Calculated properties

Crystal & Space group & Case & Functional & Net magnetic moment [μB/atom] & measured \\
\hline
calcite-type manganese(II) carbonate & - & [112̄0] axis strained uniaxially by +0.5% & DFT-PBEsol & 0.00 & - \\
C1b MnPtSn & - & - & PW91 & 1.18 & saturation moment per atom 1.14 μB (C1b) \\
Lu₃MnO₆ & Cmc2₁ & - & DFT (r2SCAN) & 0.00 & - \\
rock salt gadolinium mononitride & - & under biaxial strain of -4.5% in the (001) plane & PW91 & 3.50 & unstrained GdN (Fm-3m): saturation moment per atom 3.3 μB (0 K) \\
Co₂Ag & I4/mcm & - & DFT-PBE & 1.14 & - \\
NaCrO₂ (sodium chromium oxide) & C2/m & cell parameters taken from NaVO₂ & DFT-PBEsol & 0.00 & - \\
CuZnO₂ & P3m1 & - & DFT-PBE & 0.17 & - \\
Ti₂CrN₃ & P3̄m1 & +4.5% shear, axes [11̄00] and [0001] & SCAN & 0.43 & - \\